{"formula": "Y₂AgAl", "sg": "#51", "xc": "r2SCAN meta-GGA", "remark": "metallic, and in good metals electrons carry most of the heat", "K/μ": 2.26, "longitudinal sound velocity vL [km s⁻¹]": 4.44, "shear-wave speed cs [km s⁻¹]": 2.34, "average elastic wave velocity vm [km s⁻¹]": 2.62, "Debye temperature θD [K]": 271, "minimum lattice thermal conductivity [W m-1 K-1]": 0.62}
{"formula": "YAu₂Sn₂", "sg": "#11", "xc": "r2SCAN meta-GGA", "volume [Å^3/atom]": 24.2}
{"formula": "VPd₂Pt₉", "sg": "#123", "xc": "r2SCAN meta-GGA", "electronic density of states N(EF) with SO coupling [per eV per atom]": 1.25}
{"formula": "Fe₆AlSi", "sg": "#65", "xc": "r2SCAN meta-GGA", "Fe 3d PDOS at EF (states/eV/Fe atom)": 0.38, "Al 3p PDOS at EF (states/eV/Al atom)": 0.22, "Si 3p PDOS at EF (states/eV/Si atom)": 0.39}
{"formula": "C₁₂H₁₅ClO₃S", "sg": "#5", "xc": "r2SCAN+rVV10 shifted to the HSE06 gap", "long-wavelength index of refraction": 1.71, "clamped-ion dielectric permittivity ε(∞)": 2.92, "optical constant n at 589 nm": 1.74, "birefringence in the long-wavelength limit": 0.212, "refractive-index anisotropy at 589 nm": 0.240, "Abbe number Vd": 31}
{"formula": "YZrMn17", "sg": "P1", "xc": "r2SCAN meta-GGA", "Y 4d PDOS at EF (states/eV/Y atom)": 0.63, "Zr 4d PDOS at EF (states/eV/Zr atom)": 0.91, "Mn 3d PDOS at EF (states/eV/Mn atom)": 0.41}
{"formula": "Ca₂YAl₉", "sg": "#166", "xc": "r2SCAN meta-GGA", "CIELAB lightness": 85, "CIELAB a* (+ red, − green)": 1, "CIELAB b*": 1, "chroma (C*ab)": 2}
{"formula": "CaMg₈Zn₄", "sg": "#139", "xc": "r2SCAN meta-GGA", "average Bader volume per Ca atom [Å^3]": 16.3, "average Bader volume per Mg atom [Å^3]": 10.5, "average Bader volume per Zn atom [Å^3]": 39.0}
{"formula": "CsNpVI₆", "sg": "#149", "xc": "r2SCAN+U+rVV10 shifted to the HSE06 gap", "n(E ⊥ c) at 589 nm": 1.89, "refractive index at 589 nm for light polarized along c": 1.84}
{"formula": "PdPt2Au", "sg": "R-3m", "xc": "r2SCAN meta-GGA", "average Bader charge of Pd [e]": 0.13, "average Bader charge of Pt [e]": -0.09, "average Bader charge of Au [e]": 0.05}
{"formula": "Mg8NiRh2", "sg": "C2/m", "xc": "r2SCAN meta-GGA", "unscreened free-electron (Drude) plasma energy [eV]": 4.61, "minimum principal-axis bare plasma energy ħω_p,min [eV]": 4.21, "lowest bulk plasmon energy [eV]": 12.82, "localized surface plasmon resonance quality factor −ε1/ε2 at 633 nm": 0.20, "solar energy absorption of an opaque layer [%]": 37, "daylight transmission at 10 nm thickness [%]": 26}
{"formula": "Li₂YTl", "sg": "#225", "xc": "r2SCAN meta-GGA", "absorption cross section per unit volume of a small sphere in water from 400 to 700 nm [μm²/μm³]": 11, "absorption cross section per unit volume of a small sphere in water from 700 to 1350 nm [μm²/μm³]": 5.0}